DFT results

Within DFT (PBEsol), PdAg2GaF6 (space group P-1) is found to have a Debye temperature from elastic constants of 238.4 K.
P substituting for N in Y2InN (space group R-3m) (1 in 7) was studied in DFT (PBEsol), where its ΔE_sub equals 1.03 eV.
Within vdW-DF3-opt2, a phosphorus-for-selenium substitution (P_Se) in PbSe2 (space group I4/mcm) (1 in 16) (remark: doubtful) is found to have a ΔE_sub of 0.86 eV.
Within r2SCAN+SOC, a gallium-for-germanium substitution (Ga_Ge) (site 1 of 2) in Y8AuGe5 (space group I-4) (1 in 10) (remark: doubtful: it includes the strain energy of another functional's geometry) is found to have a ΔE_sub of 1.14 eV.
A zinc-for-platinum substitution (Zn_Pt) in Ru2PtCuAl2 (space group P4/mmm) (1 in 4) was studied in MS-PBEl, where its ΔE_sub equals 1.68 eV.
Within hybrid DFT (HSE06), the (10-10) surface of TiFeP (space group P-62m) (5.1 Å film) is found to have an electronic DOS in a window of about ±0.2 eV centered on the Fermi energy of 0.318 states/eV per atom, an electron spin polarization in an energy window around EF of -13.28 % and a max. atomic spin moment ms of 2.971 μB.
Within r2SCAN+SOC, YNbSi (space group P4/nmm) is found to have an electronic DOS in a window of about ±0.4 eV centered on the Fermi energy of 0.755 states/eV per atom.
Neutral antisite tantalum on the arsenic sublattice (Ta_As) (next to 4 As, 4 Ta and 1 V) in TaVSi2As2 (space group P4mm) (24-atom cell) was studied in LAK, where its electronic DOS in a window of about ±0.4 eV centered on the Fermi energy equals 0.271 states/eV per atom.
Within DFT (LDA), MgScCu4 (space group F-43m) is found to have an electronic DOS in a window of about ±0.4 eV centered on the Fermi energy of 0.495 states/eV per atom.
Within revTPSS, SrRh6GeAs3 (space group P-6m2) is found to have an electronic DOS in a window of about ±0.4 eV centered on the Fermi energy of 0.467 states/eV per atom.
Mg5VRh6 (010) (space group Cmmm) (19.4 Å film) was studied in N12, where its electronic DOS in a window of about ±0.2 eV centered on the Fermi energy equals 0.463 states/eV per atom.
Within DFT (PBEsol), ordered BaIn0.5Ga1.5O4 (space group R-3m) is found to have an enthalpy of formation of -2.00 eV/atom.